{"formula": "rhombohedral PdCoO₂(0001)/orthorhombic Cs₂P₃(001) stack", "xc": "r²SCAN+rVV10", "remark": "this method failed a lab check: work of separation", "work of separation [J/m²]": 1.05}
{"formula": "HfO₂(111) (baddeleyite structure)/Co(0001) interface", "xc": "r²SCAN+rVV10 with HSE06 band edges", "electron barrier [eV]": 2.01}
{"formula": "tetragonal Sn(101)/hexagonal TaB₂(101̄1) stack", "xc": "r²SCAN+rVV10", "work of separation [J/m²]": 1.62, "shortest distance across [Å]": 2.40, "contact potential [eV]": -0.28}
{"formula": "C49-TiSi₂(021)/Si(110) interface with interstitial Cu", "case": "1.19 × 10¹⁴ atoms per square centimeter", "xc": "DFT-HSE06", "remark": "another sort of site lies lower; an idealized interface; the same calculation in r2SCAN failed its lab check", "shift of the electron barrier (doped less clean) [eV]": -0.12}
{"formula": "Ge(001) with a NbH₂ overlayer", "xc": "DFT-r2SCAN", "interface energy [J/m²]": 1.17}
{"formula": "ζ-Fe2N-type W₂C(111)/orthorhombic TiGe₂(111) stack", "xc": "r²SCAN+rVV10", "work of separation [J/m²]": 3.57, "shortest distance across [Å]": 2.54, "contact potential [eV]": -0.02}
{"formula": "tetragonal CuMnAs(001)/tetragonal Cu₂WS₄(001) stack", "xc": "r²SCAN+rVV10", "shortest distance across [Å]": 2.32, "interface dipole [eV]": 0.09}
{"formula": "VGe2 on GaSb(110)", "xc": "DFT-r2SCAN", "interface energy [J/m²]": 1.18}
{"formula": "cubic SiGe(110) grown on cubic Si(110)", "measured": "the interface of Si with Si0.5Ge0.5: valence band offset 240 meV, or 0.24 eV (Si0.5Ge0.5's edge is the higher, film, strained, on Si0.75Ge0.25 buffer, error 60 meV, in situ x-ray photoemission), conduction band offset 60 meV, or 0.06 eV (in size, film, 298 K, superlattice layers thicker than critical thickness, approximate, I-V transport)", "xc": "DFT-HSE06", "remark": "not checked against measurements", "valence offset (film less substrate) [eV]": 0.45, "conduction offset (film less substrate) [eV]": 0.34}
{"formula": "crystalline Hf₃MoN₄ on top of amorphous HfO₂", "xc": "DFT-r2SCAN", "remark": "a learned potential made the glass", "work function of the parted electrode [eV]": 2.798, "unrelaxed work of separation [J/m²]": 2.750}
{"formula": "face-centered cubic Al(111)/hexagonal ZrNi₃(101̄1) stack", "xc": "r²SCAN+rVV10", "work of separation [J/m²]": 4.65, "shortest distance across [Å]": 2.32, "contact potential [eV]": -0.52}
{"formula": "rhombohedral Fe₂O₃(011̄2)/wurtzite-derived Zn₂PN₃(100) stack", "xc": "r²SCAN+rVV10", "work of separation [J/m²]": 2.30, "shortest distance across [Å]": 1.95, "interface dipole [eV]": 0.71}